DFT results

MACE-MPA-0 (machine-learned potential) run on In5P4Sb (I-4m2) finished: elastic stiffness c44 = 32.27 GPa, VRH Poisson's ratio = 0.324, empirically predicted hardness HV = 3.651 GPa
PET-OMat-S (machine-learned potential) run on CoTa2 (I4/mcm), Ge-on-Co substitution, 1 out of 8 finished: substitution energy = -0.09 eV
DFT-r2SCAN run on MgCdPt4Ga2 (Cmmm) finished: theoretical density = 14.21 g/cc, mean distance to the closest neighbouring atom = 2.747 angstrom, unit-cell edge length a = 5.768 angstrom, cell parameter along the b axis = 7.391 angstrom, unit-cell edge length c = 5.793 angstrom, mean separation ⟨d⟩ between magnesium and its 12 closest neighbors = 2.790 angstrom
r2SCAN+rVV10 run on CoIn8 (P31m), neutral In vacancy defect (next to 1 Co and 8 In), simulation box of 27 atoms finished: N(E) within ~0.4 eV of EF = 0.523 states/eV per atom
DFT-HSE06 run on thortveitite-type yttrium disilicate, Sn-on-Si substitution, 1 out of 6 finished: computed widest DOS gap near the Fermi level EF = 6.140 eV, computed energy gap between occupied and unoccupied states = 6.140 eV
DFT-r2SCAN run on Ca2Ge4Ir3Pd (P-4m2) finished: N(E) within ~0.4 eV of EF = 0.503 states/eV per atom
DFT-HSE06 run on Ga4Sb2SnTe (Fmm2) finished: volume = 29.4 A^3/atom
DFT-HSE06 run on zinc aluminate spinel, Be-on-Al substitution, 1 out of 8 finished: computed widest DOS gap near the Fermi level EF = 5.427 eV, computed energy gap between occupied and unoccupied states = 0.000 eV, M_tot per cell = 1 Bohr magnetons, highest spin moment of any atom = 0.175 Bohr magnetons
HISS run on In3PdSc4 (P4/mmm), W-on-Sc substitution (12-fold site), 12.5% W doping finished: N(E) within ~0.4 eV of EF = 0.489 states/eV per atom
optB86b-vdW run on HfSSe9Sn4, As-on-Se substitution (site 2 of 9) in a sheet, 1 out of 18 (remark: doubtful: it includes the strain energy of another functional's geometry) finished: substitution energy = 2.02 eV
PBE0 run on CdCu2GeTe4 (I-42m) finished: computed energy gap between occupied and unoccupied states = 1.228 eV
DFT-PBEsol run on Co4Ge2Hf3Si2 (Immm), neutral Ge-on-Co antisite, 33-atom supercell, referenced to the pure elements finished: defect formation energy = 1.24 eV
DFT-HSE06 run on CdHgSe3Zn (P3m1), neutral Se-on-Hg antisite (site 1 of 2), simulation box of 36 atoms finished: computed widest DOS gap near the Fermi level EF = 1.281 eV, computed energy gap between occupied and unoccupied states = 1.281 eV
DFT-r2SCAN run on Sc8P2As2BiSb3 (C2/m) finished: mean separation ⟨d⟩ between bismuth and its 6 closest neighbors = 2.967 angstrom, mean separation ⟨d⟩ between antimony and its 6 closest neighbors = 2.873 angstrom
DFT-r2SCAN run on Al3Ti4 (P63/m), (0001) surface plane, slab thickness = 6.7 Å finished: N(E) within ~0.2 eV of EF = 1.093 states/eV per atom
HSEsol run on MgIn2SiN4 (I-42m) finished: computed band-gap energy = 2.40 eV
DFT-r2SCAN run on HfCuZn (P-62m), (10-10) surface, 11.7 Å film finished: mean distance to the closest neighbouring atom = 2.560 angstrom, distance between the top and bottom atomic planes of the slab = 10.31 angstrom, shortest interatomic contact = 2.466 angstrom
optPBE-vdW run on AlAsO4 (aluminum arsenate) (P21), (100) surface plane, slab thickness = 8.9 Å (remark: doubtful: it includes the strain energy of another functional's geometry) finished: surface energy σ = 1.80 J/m^2
PET-OMat-S (machine-learned potential) run on CuAgZnZrSe4 (C2) finished: formation energy referenced to the Fmm2 phases of Cu2ZnZrSe4 and Ag2ZnZrSe4 = 1.413 meV atom⁻¹
DFT-HSE06 run on AuCu2Sn3 (P-3m1), (10-10) surface plane, slab thickness = 3.6 Å finished: computed band-gap energy = 0.00 eV
DFT-HSE06 run on MoPd7 (I4/mmm), (100) surface, 9.7 Å film finished: computed band-gap energy = 0.00 eV
DFT-PBEsol run on CHf3Si (Cmcm) finished: N(E) within ~0.4 eV of EF = 0.527 states/eV per atom
DFT-HSE06 run on KLi7O4 (P-43m) finished: volume = 9.9 A^3/atom
DFT-r2SCAN run on Pb4Se5Sn (Immm), (100) surface plane, slab thickness = 8.6 Å finished: mean distance to the closest neighbouring atom = 2.818 angstrom, distance between the top and bottom atomic planes of the slab = 6.617 angstrom, shortest interatomic contact = 2.741 angstrom
vdW-DF2 run on CrF6Sr (R-3m), (11-20) surface plane, slab thickness = 3.6 Å finished: computed band-gap energy = 0.36 eV
r2SCAN+rVV10 run on stannite-type copper cadmium tin selenide, Fe-on-Sn substitution, 1 out of 4 finished: M_tot per cell = 4 Bohr magnetons, highest spin moment of any atom = 3.569 Bohr magnetons
PET-OMat-S (machine-learned potential) run on LaCuZnGa2 (I-4m2), neutral Ga vacancy, 25-atom cell, from the pure elements finished: defect formation energy = 1.60 eV
DFT-HSE06 run on I3K2Rb (Immm), (100) surface plane, slab thickness = 10.0 Å finished: ionization energy = 6.02 eV
DFT-r2SCAN run on CdSn4Te5 (I4), (110) surface plane, slab thickness = 13.9 Å finished: surface energy σ = 0.23 J/m^2
DFT-HSE06 run on GeMoPt2Si2, (010)-oriented film, thickness: approx. 9 Å, indexing: ordered cell finished: computed band-gap energy = 0.00 eV
r2SCAN0 run on AgInSe3Zn (Cm), Tl-on-In substitution, 1 out of 6 finished: computed widest DOS gap near the Fermi level EF = 1.742 eV, computed energy gap between occupied and unoccupied states = 1.742 eV
r2SCAN+SOC run on AsHf2P (R3m), neutral As vacancy defect, simulation box of 52 atoms finished: N(E) within ~0.4 eV of EF = 0.247 states/eV per atom